Compound  Symmetry  Theory  Mean atoms-in-molecules (AIM) charge on Ca [e]  Mean atoms-in-molecules (AIM) charge on Pd [e]  Mean atoms-in-molecules (AIM) charge on Al [e]  Mean atoms-in-molecules (AIM) charge on Si [e]
AlCa<sub>2</sub>Pd<sub>4</sub>Si<sub>3</sub>  P-4m2, no. 115  DFT (r2SCAN)  1.42  -1.29  1.68  0.21